vdW-DF-cx gives orthorhombic Al2Cl3F3 (Fmmm) (remark: doubtful: it includes the strain energy of another functional's geometry) a ΔH_mix relative to AlF3 (Pm-3m) and AlCl3 (Pm-3m) of 78.45 meV per atom. rev-vdW-DF2 gives a neutral Se antisite on the Hf site in trigonal HfMoSe3Te (P3m1) (24 atoms per supercell, pure elements as reference) a formation energy of 2.9 eV. DFT-PBE predicts that trigonal MgZnO2 (11-20) (P3m1) (9.9 Å thick film) has an ionization potential (IP) of 5.8 eV. DFT-PBE predicts that the (10-10) surface of Pt2Al3 (P-3m1) (3.6 Å film) has a D(E) averaged from about 0.2 eV below to about 0.2 eV above EF of 0.542 states/eV per atom. PBE+D3(BJ) predicts that Bi substituting for S (site 2 of 3) in WMoS3Se (P3m1) (16.7% Bi) has a unit-cell edge length a of 3.196 Å, a lattice constant c of 12.76 Å, an average nearest-neighbor distance at the 3-coordinate dopant site of 2.957 Å and a relative change in mean atomic volume of 4.992 %. PBEsol+U predicts that orthorhombic HfZrTi2O8 (C222) has a mean atomic volume of 13 A^3/atom. SevenNet-0 (machine-learned potential) predicts that orthorhombic RuFe2 (0 0 1) (Fmmm) (18.7 Å thick film) has an E_surf of 2.0 J/m^2. DFT-r2SCAN gives a Zn-for-Hg substitution in cubic MgHgIn4S8 (F-43m) (1 out of 4) a computed largest eigenvalue gap in the neighborhood of the Fermi level of 1.478 eV and a computed energy gap between occupied and unoccupied states of 1.478 eV.